| formula | space group | case | theory | remark | result |
|---|---|---|---|---|---|
| 2H-MoSe2 (P63/mmc) with a substitutional Ti_Mo density of 6.7×10²⁰ cm⁻³ (4.17% of the Mo sublattice) | - | bulk layered crystal, periodic array of neutral dopants, at the undoped r2SCAN+rVV10 lattice, no spin-orbit coupling | TASK on r2SCAN+rVV10 geometries | not checked against measurements; its carriers are neither clearly free nor bound | energy of the lowest split conduction-band-edge level in the doped crystal relative to the undoped edge 0.004 eV; fraction of conduction-band-edge spectral weight in the lowest of the split levels 42 %; shift of the second-lowest split CBM level upon doping 0.079 eV; spectral weight of the second-lowest level of the split conduction band edge 52 % |
| hexagonal La2O3 | - | Fe_La, charge +2, spin 7/2, about Cs symmetry, nucleus: La with 7 O at 2.33 to 2.71 Å, 5.87 Å from the atom with the most spin, mean of 2 alike | PBEsol on HSE06 geometries | not a gapped ground state in this method | Voronoi spin population of the atom 0.011 electrons |
| amorphous gallium zinc oxide with an atomic Ga:Zn ratio of 5:1 | - | O atom (bonded to 3 Ga; 3.73 Å from the defect) at interstitial H (charge +1; as a hydroxyl; nearest metals Ga at 2.4 Å, Zn at 2.5 Å, Zn at 2.5 Å, Ga at 2.6 Å and Ga at 2.8 Å) | DFT (r2SCAN) | not checked against measurements; a learned potential made the glass; without the cell's charged background, about 0.2 eV higher per unit of positive charge; with the core hole its sign may differ | initial-state ΔBE(O 1s) vs. the O mean in the defect-free film -0.21 eV; initial-state O 1s core-level binding energy shift relative to the same atom in the defect-free structure 0.18 eV |
| Te on Se's site beside a vacancy of Se in the same plane in free-standing monolayer 2H-WSe2 | - | - | rev-vdW-DF2 | a lower bound, as the guest's own compounds aren't counted; not checked against measurements | neutral defect formation energy under W-rich conditions, with μ_Te referenced to solid Te 1.99 eV; neutral defect formation energy under Se-rich conditions, with μ_Te referenced to solid Te 3.47 eV |
| H interstitial in an amorphous In-Zn mixed oxide (In:Zn = 1:2 by moles of metal) | - | 156-atom sample no. 7 | HISS | a learned potential made the glass; the activation energy is too high, to judge by measurements; corrected for the glass's own relaxation | long-range diffusion barrier relative to the most stable site, q = +1 1.00 eV |
| gaseous RhCl(CO)2 | - | 10 Pa in 100 Pa of N2 | unimolecular rate theory on r2SCAN-D4//PBE0-D3(BJ) | the same calculation in ωB97M-V missed its lab check on main-group rates; faster routes may be missing | lg(k_upper / s⁻¹) at 100 °C, one-step unimolecular decomposition, sum over channels -15.9; lg(k_upper / s⁻¹) at 200 °C, one-step unimolecular decomposition, sum over channels -8.5; lg(k_upper / s⁻¹) at 300 °C, one-step unimolecular decomposition, sum over channels -3.8; lg(k_upper / s⁻¹) at 400 °C, one-step unimolecular decomposition, sum over channels -0.5 |
| monoclinic HfO2 | P21/c | Nb on Hf's site next to interstitial O, charge 0, spin 1/2, about C1 symmetry, nucleus: Hf with 7 O at 2.05 to 2.26 Å, 3.12 Å from the atom with the most spin | r2SCAN on HSE06 geometries | this charge is never the stable one | Voronoi spin population of the atom -0.007 electrons |
| 4H-SiC | - | nearest-neighbor S_C–C_i pair, 4H polytype, charge +1, spin 1/2, on the hexagonal site of C, about C1 symmetry, nucleus: S with 4 Si at 2.14 to 2.20 Å, part of the defect, 2.68 Å from the atom with the most spin | hybrid DFT (HSE06) | the isotropic part lacks core polarization | ³³S hfcc a_iso 23.2 MHz; anisotropic ³³S hyperfine parameter b (A∥ = a + 2b) 1.72 MHz |
| (101) α-cristobalite SiO2 bearing 4.9 NH2 groups per nm² | - | etch step (*O)SiF3 + HF(g) + HF(g) → *OH + HF(g) + SiF4(g) (HF breaking the last Si-O back bond, with a second HF as the proton's relay; once the site has reacted with 2 HF), 1.63 nm² cell | HSE06-D3(BJ)//r2SCAN+rVV10 | the surface is metastable, as it has a lower form | calculated initial thin-slab band gap including surface states 6.13 eV; highest occupied level of the slab relative to the vacuum level before reaction -6.97 eV; lowest unoccupied orbital energy of the initial slab on the absolute vacuum scale -0.83 eV; calculated HOMO–LUMO gap of the thin slab after the step (including surface states, any gaseous product removed) 5.79 eV; position of the slab's highest occupied electronic level after the step and loss of any gaseous product (vacuum level set to zero) -6.48 eV; E_LUMO of the reacted slab (E_vac = 0, any gas product removed) -0.69 eV |
| one Pb atom on free-standing monolayer 1H-MoSe2 with O in place of one Se of the upper face | - | at the transition state for passing through | r2SCAN+rVV10 | - | E_def of the sheet 6.47 eV |
| TaN | P-6m2 | K on Ta's site | optB86b-vdW on r2SCAN geometries | not checked against measurements; a structure wasn't relaxed in its final electronic state | heat of solution of potassium (references: bulk K and bulk Ta) 6.81 eV |
| the second transition state in the aqueous oxidation of the Si-H bond of Si(OSiH3)2(SiH3)-H (a cluster model of silicon's native oxide) by H2O2 with NH3 | - | 3 further explicit waters, etchant at 1 mol/L, its parts already together, multistep oxidation; at this point: H-O forms, Si-H breaks, O-O breaks and H transfer | B3LYP-D4/C-PCM | - | silicon–hydrogen separation along the bond to the leaving group 1.625 Å; imaginary frequency magnitude 652 cm^-1 |
| formation of [Sc(C6H4O2)2(H2O)2]⁻ from [Sc(C6H4O2)(H2O)4]⁺ and C6H4O2²⁻ in aqueous solution with release of 2 H2O | - | ligand, in any protonation state: catecholate | ωB97M-V/C-PCM//B3LYP-D4 with no outer waters | the same calculation in ωB97M-V/SMD missed its lab check | binding constant expressed as log10 K at 25 °C 37.4 |
| the gas-phase dissociative ionization e⁻ + SnF(hmds) → Sn(hmds) + F⁺ + 2 e⁻ | - | hmds: bis(trimethylsilyl)amido | ωB97M-V//ωB97X-D3(BJ) | not checked against measurements | 0 K thermochemical threshold energy 22.71 eV |
| intermediate in the aqueous oxidation of the Si-C bond of SiF3-CH2SiH3 (a cluster model of SiC or SiCO) by peracetic acid | - | 3 further explicit waters, etchant at 1 mol/L, multistep oxidation; at this point: adduct | ωB97M-V/SMD//B3LYP-D4 | - | Wiberg index of the scissile Si–C bond to the leaving group 0.71; IAO partial charge of the central Si 1.83 e; leaving C atom charge (IAO) -1.11 e |
| gaseous Ti(OiPr)4 | - | name: tetraisopropoxotitanium (TTIP) | binary-encounter-Bethe (BEB) theory on G0W0 levels//ωB97X-D3(BJ) | not checked against measurements | total electron ionization cross section at 10 eV 0.108 Å²; total electron ionization cross section at 12 eV 1.28 Å²; total electron ionization cross section at 15 eV 5.42 Å²; total electron ionization cross section at 20 eV 15.6 Å²; total electron ionization cross section at 30 eV 30.6 Å²; total electron ionization cross section at 50 eV 43.3 Å² |
| gas-phase dissociative ionization e⁻ + ScCl2(NHtBu) → ScCl2⁺ + NHtBu + 2 e⁻ | - | - | B2GP-PLYP-D3(BJ)//ωB97X-D3(BJ) | not checked against measurements | 0 K thermochemical threshold energy 11.42 eV |
| formation of Ir(CH2CHCH2)(CO)2* and CO* from Ir(CH2CHCH2)(CO)3* on the (211) facet of Ir already carrying 7.7 CO* per nm² | - | 1.82 nm² cell | RPBE//rev-vdW-DF2 | an adsorbed state may be short-lived; it may split as it lands; the reactant is unbound in this method, so this means little | intrinsic activation energy of the surface step, from the adsorbed reactant 0.05 eV |
| AlOs | Pm-3m, no. 221 | Zn diffusing by the vacancy mechanism, on Al's site, paired with a vacancy of Al, rich limits set by the pure elements or spontaneous vacancies, ignoring other compounds | optB86b-vdW on r2SCAN geometries | the same calculation in r2SCAN missed its lab check; an upper bound; diffusion in real samples may be far faster | diffusion activation energy at the equilibrium vacancy concentration under Os-rich conditions 5.64 eV; diffusion activation energy at the equilibrium vacancy concentration under Al-rich conditions 6.38 eV |
| O-vacancy–2H complex near the interface of a SiO2 overlayer on the polar GaN faces | - | 2.5 Å into the amorphous SiO2 from interface 1, the Ga face, (0001), of GaN against SiO2 | HISS | one site in one model; the defect moves or rebonds away from this site; not checked against measurements | passivation energy referenced to molecular H2 (negative = exothermic, EF at mid-gap of GaN) -1.23 eV |
| the reaction SiH2Cl2* → SiH2Cl* + Cl* on Ru/Si-terminated CsCl-type RuSi(110) precovered with 7.2 Cl per nm² | - | 0.97 nm² cell | r2SCAN+rVV10//rev-vdW-DF2 | not checked against measurements; the layer rearranges into a higher form than its reference, and a lower one may exist | ΔE_rxn (species adsorbed separately) 0.19 eV |
| ZrSi2 | Cmcm, no. 63 | Nb_Si, the lowest of the inequivalent sites, rich limits set by the pure elements or spontaneous vacancies, ignoring other compounds | PBEsol on r2SCAN geometries | not checked against measurements | defect formation energy of dissolved Nb, Zr-rich chemical potentials, bulk Nb reference 0.50 eV; defect formation energy of dissolved Nb, Si-rich chemical potentials, bulk Nb reference 1.63 eV |
| an O vacancy in amorphous In-Ga-Zn oxide (In:Ga:Zn = 5:1:3) | - | 168-atom sample no. 2 | HISS + transition-state theory with r2SCAN prefactors | a learned potential made the glass; not checked against measurements; corrected for the glass's own relaxation | activation energy of diffusion for the defect in the +2 charge state, 100–400 °C 1.91 eV; base-10 logarithm of the diffusivity prefactor D0 in cm²/s in the +2 charge state, 100–400 °C 1.4 |
| amorphous indium gallium oxide with an atomic In:Ga ratio of 1:2 | - | O atom (bonded to 1 In and 3 Ga; 3.08 Å from the defect) at an O vacancy (charge 0; the missing O was bonded to 2 In and 1 Ga; nearest metals Ga at 1.5 Å, In at 1.8 Å, In at 2.3 Å, Ga at 3.4 Å and Ga at 3.4 Å) | DFT (r2SCAN) | such values missed their lab check; a learned potential made the glass | nuclear quadrupole coupling constant C_Q of ¹⁷O 3.16 MHz; quadrupolar asymmetry 0.49 |
| TiN(111)/o-Hf0.5Zr0.5O2/TiN(111) capacitor with 5.6 excess O atoms/nm² | - | Si on Ti's site (in the electrode's outer plane that the polarization points towards; nearest its centre are Si at 0.0 Å, N at 1.8 Å and O at 1.8 Å) in a stack | PBEsol on r2SCAN geometries | atoms' shifts narrowly missed their lab check; one small model of the interface; the oxide has a head-to-head domain wall | N 1s ΔBE due to the defect (initial state, single atom, r = 1.8 Å from the defect centre) -0.18 eV; O 1s ΔBE due to the defect (initial state, single atom, r = 1.8 Å from the defect centre) 0.10 eV; defect-induced chemical shift of the nitrogen 1s binding energy (initial state, one atom, lower-valued of 2 environments at 1.9 Å from the defect centre) -0.22 eV; defect-induced N 1s core-level binding energy shift (initial-state approximation, single atom at 1.9 Å from the defect centre, higher-valued of 2 groups there) -0.14 eV; O 1s ΔBE due to the defect (initial state, single atom, r = 1.9 Å from the defect centre) 0.17 eV; O 1s ΔBE due to the defect (initial state, single atom, r = 2.6 Å from the defect centre) -0.26 eV |
| amorphous gallium zinc oxide with an atomic Ga:Zn ratio of 1:1 | - | O atom (bonded to 1 Ga and 3 Zn; 3.58 Å from the defect) at an O vacancy holding one H (charge +1; as H on metal; the missing O was bonded to 2 Ga and 1 Zn; nearest metals Ga at 1.8 Å, Zn at 2.0 Å, Ga at 2.8 Å, Ga at 3.5 Å and Ga at 3.6 Å) | LAK on r2SCAN geometries | such values missed their lab check; a learned potential made the glass; the sign means little, as η is near 1 | nuclear quadrupole coupling constant C_Q of ¹⁷O -3.39 MHz |
| monoclinic ZrO2 | - | Ni_Zr, charge +2, spin 1, about C1 symmetry, nucleus: Zr with 7 O at 2.03 to 2.38 Å, 2.38 Å from the atom with the most spin | DD-PBE0 on HSE06 geometries | hardly checked against measurements for such a metal; a lower, rearranged state exists; the isotropic part is numerically unsure by about 3 MHz; the isotropic part lacks core polarization | isotropic ⁹¹Zr HFCC 8.09 MHz |
| ordered Mg0.5Zn0.5O | Pmc2_1, no. 26 | Ge_Mg, an ordered alloy | DFT (r2SCAN) | this charge state isn't settled | shortest Ge–O separation, defect charge +2 1.79 Å; distance of the Ge atom from the lattice site, charge +2 0.03 Å; shortest Ge–O separation, defect charge 0 1.95 Å; distance of the Ge atom from the lattice site, charge 0 0.07 Å |
| the reaction cyclo[CH(SiH2)CHCHCHCH]* → (Cp)* + SiH2* on Mo/Si-terminated tetragonal MoSi2(110) | - | - | rev-vdW-DF2 | this method missed its lab check | intrinsic activation energy of the surface step, from the adsorbed reactant 0.73 eV |
| ZnF2(110) with a single ZnF2 unit added | - | reaction Zn* + 2 F* + 2 H(Me2amd)(g) → Zn(Me2amd)2(g) + 2 HF(g) (Me2amd = N,N'-dimethylacetamidinate) at the added Zn atom (originally bonded to 5 F), 1.65 nm² cell | rev-vdW-DF2//r2SCAN+rVV10 | r2SCAN+rVV10 missed its lab check on which materials etch | overall ΔE per removed atom 1.84 eV |
| amorphous oxide with a metal composition of In:Ga:Zn = 5:1:6 | - | O atom (bonded to 3 In and 1 Ga at 1.87 to 2.39 Å), defect-free, quenched sample 7 | DFT (r2SCAN) | such values missed their lab check; a learned potential made the glass | nuclear quadrupole coupling constant C_Q of ¹⁷O 2.73 MHz; quadrupolar asymmetry 0.76 |
| MFM capacitor at 0 V (ferroelectric: Pca21 Hf0.5Zr0.5O2 (111), both electrodes: Rh (111)) | - | 6 cation planes thick, ordered alloy, fcc Rh strained to fit the film, abrupt single-domain model, polarization counted from cubic fluorite, with 1/2 O added and 1/2 H added for each outermost cation at its top interface, polarized toward the top interface | TASK on r2SCAN+rVV10 geometries | not checked against measurements | n-type Schottky barrier shift at the top interface with respect to the stoichiometric case 0.43 eV |